BeZn4S3Te2 (R3m), (11-20) surface, 3.9 Å film by HSE12s (remark: doubtful: it includes the strain energy of another functional's geometry) → surface energy 0.12 J/m²
tetragonal Al1 La1 Mg1 Pd2 (P4/nmm) by r2SCAN+rVV10 → density of states within about 0.2 eV of the Fermi level 0.588 states/eV per atom
orthorhombic Ga6 Ti5 V1 (Immm), neutral vacant Ga site (next to 4 Ga, 6 Ti and 2 V), 36-atom cell, from the pure elements by PET-OMAD-S (machine-learned potential) → defect formation energy 2.47 eV
C5 Ti3 V2, film with its surfaces parallel to the (010) planes, about 8 Å thick, with Cr for the outermost Ti by r²SCAN (remark: doubtful) → work function 4.44 eV